DFT results

Task: estimate the r2SCAN with semicore states result for a Ga atom (bonded to 4 O at 1.86 to 1.88 Å) in amorphous indium-gallium oxide (1:5 In:Ga) (no defects, quench #8) (remark: such values missed their lab check; a learned potential made the glass).
Answer: ⁷¹Ga quadrupole coupling constant (C_Q) 18.4 MHz

Q: What does HSE06 on r2SCAN geometries give for a Ga atom (bonded to 4 O; 3.71 Å from the defect) at an O vacancy (charge 0; the missing O was bonded to 2 In and 1 Ga; nearest metals Ga at 1.5 Å, In at 1.8 Å, In at 2.3 Å, Ga at 3.4 Å and Ga at 3.4 Å) in amorphous In-Ga oxide (In:Ga = 1:2) (remark: such values missed their lab check; a learned potential made the glass)?
A: The ⁷¹Ga quadrupole coupling constant (C_Q) is 23.1 MHz.

Task: estimate the DFT-r2SCAN result for a Ga atom (bonded to 4 O; 3.30 Å from the defect) at interstitial H (charge +1; as a hydroxyl; nearest metals Ga at 2.4 Å, Ga at 2.4 Å, Ga at 2.8 Å, Zn at 2.9 Å and Ga at 3.0 Å) in a-InGaZnO (In:Ga:Zn = 1:4:1) (remark: such values missed their lab check; a learned potential made the glass).
Answer: ⁷¹Ga quadrupole coupling constant (C_Q) -17.3 MHz and electric field gradient asymmetry parameter 0.85

Task: estimate the HSE06 on r2SCAN geometries result for a Ga atom (bonded to 4 O; 3.53 Å from the defect) at an O vacancy (charge +2; the missing O was bonded to 3 Ga; nearest metals Ga at 1.6 Å, Ga at 2.1 Å, Ga at 2.2 Å, Ga at 3.1 Å and Ga at 3.3 Å) in amorphous Ga2O3 (remark: such values missed their lab check; a learned potential made the glass; includes a lasting rearrangement of the glass).
Answer: ⁷¹Ga quadrupole coupling constant (C_Q) -8.1 MHz

Task: estimate the LAK on r2SCAN geometries result for a Ga atom (bonded to 5 O; 3.92 Å from the defect) at an O vacancy (charge +2; the missing O was bonded to 1 Ga and 3 Zn; nearest metals Ga at 2.1 Å, Zn at 2.2 Å, Zn at 2.3 Å, Zn at 2.4 Å and Zn at 3.7 Å) in amorphous gallium-zinc oxide (1:1 Ga:Zn) (remark: such values missed their lab check; a learned potential made the glass).
Answer: ⁷¹Ga quadrupole coupling constant (C_Q) -20.3 MHz

Task: estimate the LAK on r2SCAN geometries result for a Ga atom (bonded to 4 O at 1.79 to 1.86 Å) in amorphous In-Ga oxide (In:Ga = 1:1) (defect-free, quenched sample 7) (remark: such values missed their lab check; a learned potential made the glass).
Answer: ⁷¹Ga quadrupole coupling constant (C_Q) 18.7 MHz

Q: What does HSE06 on r2SCAN geometries give for a Ga atom (bonded to 5 O; 3.56 Å from the defect) at an O vacancy holding one H (charge -1; as H on metal; the missing O was bonded to 2 Ga and 1 Zn; nearest metals Ga at 1.4 Å, Zn at 1.8 Å, Ga at 2.2 Å, Ga at 3.1 Å and Ga at 3.2 Å) in amorphous gallium-zinc oxide (2:1 Ga:Zn) (remark: such values missed their lab check; a learned potential made the glass; metals trap two of the electrons)?
A: The ⁷¹Ga quadrupole coupling constant (C_Q) is 15.0 MHz.

Task: estimate the r2SCAN with semicore states result for a Ga atom (bonded to 4 O at 1.82 to 1.88 Å) in amorphous gallium-zinc oxide (5:1 Ga:Zn) (no defects, quench #7) (remark: such values missed their lab check; a learned potential made the glass).
Answer: ⁷¹Ga quadrupole coupling constant (C_Q) 16.0 MHz

Q: What does HSE06 on r2SCAN geometries give for a Ga atom (neighbours O at 1.79, 1.84, 1.88 and 1.89 Å; nearest metal Ga at 2.96 Å; 1.93 Å from the defect) at an O vacancy (charge +2; the missing O was bonded to 1 In and 2 Ga; nearest metals Ga at 1.9 Å, Ga at 2.3 Å, In at 2.5 Å, In at 3.0 Å and Ga at 3.2 Å) in a-InGaZnO (In:Ga:Zn = 2:3:1) (remark: such values missed their lab check; a learned potential made the glass)?
A: The ⁷¹Ga quadrupole coupling constant (C_Q) is 20.3 MHz and the electric field gradient asymmetry parameter is 0.41.

Q: What does r2SCAN with semicore states give for a Ga atom (bonded to 4 O at 1.82 to 1.95 Å) in amorphous indium-gallium oxide (3:1 In:Ga) (no defects, quench #7) (remark: such values missed their lab check; a learned potential made the glass)?
A: The ⁷¹Ga quadrupole coupling constant (C_Q) is 25.6 MHz.

Q: What does DFT-r2SCAN give for a Ga atom (bonded to 4 O; 3.78 Å from the defect) at an O vacancy with one H 3.1 Å away (charge -1; as H on metal; the missing O was bonded to 1 In, 2 Ga and 1 Zn; the metals nearest to the vacant site are Zn at 1.6 Å, In at 2.0 Å, Ga at 2.3 Å, In at 3.2 Å and Ga at 3.4 Å) in low-density non-crystalline InGaZnO4 (mass density 5.24 g/cm³) (remark: such values missed their lab check; a learned potential made the glass; it may ionize in a larger cell; metals trap two of the electrons, and in HSE06 such forms are almost never as stable as charge +1)?
A: The ⁷¹Ga quadrupole coupling constant (C_Q) is 13.8 MHz and the electric field gradient asymmetry parameter is 0.59.

Q: What does DFT-r2SCAN give for a Ga atom (bonded to 5 O; 3.65 Å from the defect) at an O vacancy holding one H (charge -1; as H on metal; the missing O was bonded to 1 In and 2 Ga; nearest metals Ga at 1.9 Å, In at 2.0 Å, Ga at 2.5 Å, Zn at 2.7 Å and In at 3.1 Å) in a-InGaZnO (In:Ga:Zn = 1:2:1) (remark: such values missed their lab check; a learned potential made the glass; metals trap two of the electrons, and in HSE06 such forms are almost never as stable as charge +1; includes a lasting rearrangement of the glass)?
A: The ⁷¹Ga quadrupole coupling constant (C_Q) is -9.1 MHz and the electric field gradient asymmetry parameter is 0.32.

Task: estimate the DFT-r2SCAN result for a Ga atom (bonded to 5 O; 3.85 Å from the defect) at interstitial H (charge -1; as H on metal; nearest metals Zn at 1.8 Å, In at 2.0 Å, Zn at 2.6 Å, Ga at 2.8 Å and Ga at 2.9 Å) in a-InGaZnO (In:Ga:Zn = 1:3:2) (remark: such values missed their lab check; a learned potential made the glass; usually not the lowest form at this charge).
Answer: ⁷¹Ga quadrupole coupling constant (C_Q) 4.6 MHz and electric field gradient asymmetry parameter 0.86

Task: estimate the LAK on r2SCAN geometries result for a Ga atom (bonded to 4 O at 1.80 to 1.89 Å) (the highest in coupling of 3 such) in a-InGaZnO (In:Ga:Zn = 1:1:2) (no defects, quench #8) (remark: such values missed their lab check; a learned potential made the glass).
Answer: ⁷¹Ga quadrupole coupling constant (C_Q) 20.0 MHz